- Ni-decorated Σ3(111)/[1$\bar{1}$0] coherent twin GB in fcc-Rh, taking the place of rhodium atoms, 5.33 solute atoms per square nanometre: r²SCAN + Landauer transport (remark: this method missed its lab check on pure metals' clean boundaries; what a magnetic solute adds depends strongly on the functional; the functionals differ on the solute's moment; may not be converged) specific resistance, ↑ spin channel only 0.615 fΩ m², spin-down RA product 0.321 fΩ m²
- Mn substituting for Al at the Σ11 (113)[1$\bar{1}$0] symmetric tilt grain boundary of L1₂ Al$_{3}$Sc, with 1.81 solute atoms per square nanometre: r²SCAN + Landauer transport (remark: this method missed its lab check on pure metals' clean boundaries; the functionals differ widely on the added resistance; what a magnetic solute adds depends strongly on the functional; may not be converged) specific resistance, ↑ spin channel only 3.23 fΩ m², spin-down RA product 3.00 fΩ m²